DFT results

| Compound | Symmetry | Case | Functional | Remark | Result |
|---|---|---|---|---|---|
| rock-salt CdS | Fm3̄m | holmium atom occupying a cadmium lattice site, in the growth regime where the defect forms most readily | r2SCAN with HSE06 band edges | Its formation energy is below zero at every Fermi level, so either the crystal takes up this defect in bulk, or a competing phase that would limit it isn't listed | formation energy E_f of the defect with charge +1 for a Fermi level at the top of the valence band -1.55 eV; formation energy E_f of the defect with charge 0 for a Fermi level at the top of the valence band -0.31 eV |
| K₂NaMnO₄ | Fddd | (101) face, terminated by K over Na, from the bulk band edges | r2SCAN+U | - | electron affinity (EA) 0.51 eV |